DFT results

Compound  Space group  Case  Theory  Remark  A$_{iso}$(⁸⁹Y) [MHz]  A$_{dip}$(⁸⁹Y) (A∥ = A$_{iso}$ + 2A_dip) [MHz]
cubic Y$_{2}$O$_{3}$  Ia$\bar{3}$  F at the O position adjacent to N at the O position, charge +1, spin 1/2, about C1 symmetry, nucleus: Y with 5 O at 2.21 to 2.32 Å and 1 N at 2.48 Å, 2.48 Å from the atom with the most spin  HSE06  the isotropic part lacks core polarization  -20.1  -6.72